Computed values

r2SCANh run on Cu3TiO4 (P2/m), neutral point defect V(Cu) (site 1 of 3), 32-atom cell (remark: doubtful: the run may have ended in a false, metastable or unconverged electronic or spin state) finished: calculated widest gap in the density of states around EF = 1.211 eV, calculated HOMO-LUMO gap = 0.000 eV [experiment: undoped Cu3TiO4 (phase not stated): optical gap = 2.15 eV (powder, Tauc plot with exponent 1/2, UV-Vis DRS Tauc plot)]
HSE06@PBE run on LiF (I4/mmm), O substituting for F, under -1.6% of biaxial strain in the (001) plane, 6.25% O finished: calculated widest gap in the density of states around EF = 6.405 eV, calculated HOMO-LUMO gap = 3.535 eV, net spin magnetic moment per cell = 1 μB, largest local spin magnetic moment μ_spin = 0.483 μB [experiment: undoped LiF (rock salt, Fm-3m): band gap = 13.7 eV (mostly low-temperature values)]
SG4 run on ordered InP0.25As0.25Sb0.5 (I-42m), point defect Mg(In), 1 in 16 (remark: doubtful) finished: substitutional energy = -0.08 eV
SevenNet-0 (machine-learned potential) run on ilmenite-type TiZnO3 (R-3), point defect Mg(Ti), 1 in 8 finished: substitutional energy = 5.19 eV